RhPb in P6/mmm; DFT (r2SCAN) (remark: not checked against measurements; the lattice has imaginary phonons at 295 K in one or more functionals); percentage Rh s character of the projected density of states at the Fermi level 2 %; Rh p-state weight in the summed PDOS at EF 1 %; Rh d-orbital share of the PDOS at EF 49 %; percentage Pb s character of the projected density of states at the Fermi level 5 %; Pb p-state weight in the summed PDOS at EF 43 %; Pb d-orbital share of the PDOS at EF 1 %
Cu4MgY in F-43m; DFT (r2SCAN) (remark: not checked against measurements); Cu p-state weight in the summed PDOS at EF 21 %; Cu d-orbital share of the PDOS at EF 19 %